Simulation summary

GW (G0W0@HSE06) gives Rb3KS2 (P42/mcm) (start: HSE06) a computed E<sub>gap</sub> of 4.22 eV.

r2SCAN meta-GGA gives a (211) slab of intermetallic YZrRh<sub>2</sub> (Fm-3m) an electron work function of 3.32 eV.

r²SCAN+rVV10 predicts that LiAgB<sub>2</sub>O<sub>4</sub> (P2<sub>1</sub>) has a magnetization M of 0.00 μ_B/atom.

r2SCAN meta-GGA predicts that Hf(AsO<sub>4</sub>)Cl (C2/c) has an atomic volume of 17.2 Å³ per atom.

r2SCAN meta-GGA gives Pd2PtF6 (P42/mnm) a maximum local moment m<sub>max</sub> of 1.31 μ_B and a saturation magnetisation μ_0M_s of 0.00 T.

r²SCAN+rVV10 predicts that AgBiI4 (P2/m) has a density of 6.03 g cm⁻³, an energy relative to the most stable decomposition products of 17 meV atom⁻¹ and a cohesive energy per atom of 2.34 eV atom⁻¹.

HSE06 hybrid DFT gives Te11Cl2 (C2) a computed smallest direct band-gap energy E<sub>g</sub>,dir of 1.19 eV.

In experiments on LaOF (CaF2 type, Fm-3m), the density is 6 g/cm³ (X-ray density from lattice constants, X-ray diffraction). HSE06 hybrid DFT predicts that rhombohedral lanthanum oxide fluoride has a computed smallest direct band-gap energy E<sub>g</sub>,dir of 5.86 eV, a density of 6.06 g cm⁻³ and an energy relative to the most stable decomposition products of -58 meV atom⁻¹.